Calculated properties

When Cu16Zn7CrSn8S32 [C2] is calculated with HSEsol, the formation energy is -0.6 eV per atom.

We ran DFT-HSE06 on a neutral O monovacancy in PtSnO4 [I41md, no. 109] (at the O-rich extreme) and found that its formation energy E_f is 3.2 eV.

We ran HSE06+D3 on HoSc15In16S48 [P1, no. 1] (remark: 4f moments left out) and found that its magnetic moment is 0.0 Bohr magnetons per atom.

When KSbO2 [C2/c] is calculated with DFT-r2SCAN, the density is 4.25 g/cm3, the energy relative to competing phases is -37 meV atom⁻¹ and the atomization energy per atom is 3.92 eV per atom.

When Ag2BeSnS4 [I-4, no. 82] is calculated with DFT-HSE06, the calculated minimum direct band gap is 2.14 eV, the density is 4.60 g/cm3 and the energy relative to competing phases is 1 meV atom⁻¹.

When VFe2B4 [Immm] is calculated with DFT-r2SCAN, the bulk modulus K is 243 GPa.

We ran DFT-r2SCAN on GdYAl4(100) surface [F-43m, no. 216] and found that its surface energy γ is 1.4 J m-2.

We ran DFT-r2SCAN on SrPtGe3 [I4mm] and found that its magnetic moment is 0.0 Bohr magnetons per atom.